Calculated properties

compound & space group & case & theory & remark & result & experimental value \\
\hline
avogadrite (potassium borofluoride) & - & - & HSE06 & - & electronic contribution to the dielectric constant 1.79; index of refraction 1.34; birefringence 0.002; normal-incidence reflectivity from ε$_{∞}$ 0.021; electronic polarizability α$_{e}$ 4.01 Å³ per formula unit & refractive index 1.3 (avogadrite, at 589 nm), size of the birefringence 0.001 \\
CaMgPd & Pnma & - & r2SCAN & - & plasma energy ħω_p 4.6 eV; Fermi-surface rms of the electron group velocity 0.67 ×10⁶ m/s; density of states at the Fermi level for both spins 0.40 per eV per atom; total e–ph coupling constant 0.18; electron–phonon transport coupling constant λ$_{tr}$ 0.18; phonon energy at which the cumulative transport electron-phonon coupling reaches half its total 12 meV & - \\
Na$_{2}$HPO$_{4}$·H$_{2}$O & P-1 & - & r2SCAN & - & static k value 5.7 & - \\
Zn$_{2}$Ni$_{3}$O$_{8}$ & C2/m & hole transport & r²SCAN+U with spin–orbit coupling & The undoped crystal's own electrons and holes change the coefficient by 10 μV/K or more up to 10¹⁹ per cm³ at 900 K, and the second set's often at heavier doping and lower temperature too. Those values hang on the gap, and on giving electrons and holes the same relaxation time. HSE06 gives these bands a gap of 2.32 eV & thermoelectric power (TEP) at 600 K with doping of 1e+18 per cubic centimetre 762 μV K⁻¹; thermoelectric power (TEP) at 600 K with doping of 1e+19 per cubic centimetre 566 μV K⁻¹; thermoelectric power (TEP) at 600 K with doping of 1e+20 per cubic centimetre 368 μV K⁻¹; thermoelectric power (TEP) at 600 K with doping of 1e+21 per cubic centimetre 171 μV K⁻¹ & - \\
NbV$_{3}$O$_{8}$ & Cm & at 600 K & r²SCAN+U & - & a-axis lattice thermal conductivity of a single 100 nm grain 2.4 W/(m K); single-grain lattice thermal conductivity κ$_{l}$ (b axis, 100 nm grain) 3.6 W/(m K); κ$_{L}$ along c in a single 100 nm grain 2.3 W/(m K) & - \\
MnFe$_{3}$Te$_{4}$ & Cm & - & r2SCAN & - & rms displacement of Mn along the a axis at 298 K 0.112 Å; u$_{rms}$(Mn) along b at 298 K 0.116 Å; √⟨u_c²⟩ of Mn at 298 K 0.115 Å; rms displacement of Fe along the a axis at 298 K 0.131 Å; u$_{rms}$(Fe) along b at 298 K 0.129 Å; √⟨u_c²⟩ of Fe at 298 K 0.126 Å & - \\
C$_{5}$H$_{7}$CdCl$_{2}$N$_{3}$O$_{3}$ & P-1 & - & r²SCAN+rVV10 & - & phonon cut-off frequency ν$_{max}$ 3711 cm⁻¹; maximum longitudinal phonon frequency at the Gamma point 3711 cm⁻¹; DOS-weighted average phonon frequency ω$_{av}$ 961 cm⁻¹; Debye temperature θ$_{D}$ from the average phonon frequency 1843 K; widest phononic band gap 828 cm⁻¹; zero-point vibrational energy (ZPVE) 178.7 meV atom⁻¹ & - \\
Mn2FeGe5 & P-4n2 & at 300 K & r2SCAN & - & frequency at which the normalised accumulated lattice thermal conductivity for 100 nm crystallites reaches 50% 60 cm⁻¹; frequency at which the normalised accumulated lattice thermal conductivity for 100 nm crystallites reaches 90% 219 cm⁻¹ & - \\
ditin trioxide & C2/m & - & r²SCAN and r²SCAN+rVV10 & - & maximum polar-mode LO frequency ω$_{LO}$ 705 cm⁻¹ & - \\
SrInAs & Pnma & - & r²SCAN+rVV10 & - & first-neighbor distance r(In–As) 2.67 Å; first-neighbor distance r(Sr–As) 3.15 Å & - \\
BaSrTe2 & R-3m & - & r²SCAN+rVV10 & - & first-neighbor distance r(Sr–Te) 3.36 Å; first-neighbor distance r(Ba–Te) 3.48 Å & - \\
Na3Sr2TaO6 & C2/m & at 600 K & r2SCAN & - & median mean free path of heat carriers 21 nm; median heat-carrier speed 3.2 km s⁻¹; median phonon lifetime (heat-carrying modes) 6.1 ps & - \\
Ca$_{3}$Hf$_{2}$ZrN$_{6}$ & C2/m & at 300 K & r2SCAN & - & phonon frequency at which cumulative κ$_{lat}$ reaches 50% of the total 80 cm⁻¹; phonon frequency at which cumulative κ$_{lat}$ reaches 90% of the total 292 cm⁻¹ & - \\
LaGaOS2 & Pca21 & at 300 K & r2SCAN & - & a-axis lattice thermal conductivity of a single 100 nm grain 3.8 W/(m K); single-grain lattice thermal conductivity κ$_{l}$ (b axis, 100 nm grain) 1.4 W/(m K); κ$_{L}$ along c in a single 100 nm grain 4.6 W/(m K) & - \\
Bi2O2S & P-3m1 & electrons & HSE06 with spin–orbit coupling & - & maximum power factor per unit relaxation time (PF/τ) at 300 K 27 ×10¹⁰ W/(m K² s); maximum power factor per unit relaxation time (PF/τ) at 600 K 79 ×10¹⁰ W/(m K² s); maximum power factor per unit relaxation time (PF/τ) at 900 K 130 ×10¹⁰ W/(m K² s) & - \\
Ba2YTaO6 & Fm-3m & holes & HSE06 with spin–orbit coupling & - & thermoelectric power (TEP) at 300 K with doping of 1e+18 per cubic centimetre 744 μV K⁻¹; thermoelectric power (TEP) at 300 K with doping of 1e+19 per cubic centimetre 546 μV K⁻¹; thermoelectric power (TEP) at 300 K with doping of 1e+20 per cubic centimetre 349 μV K⁻¹; thermoelectric power (TEP) at 300 K with doping of 1e+21 per cubic centimetre 163 μV K⁻¹ & - \\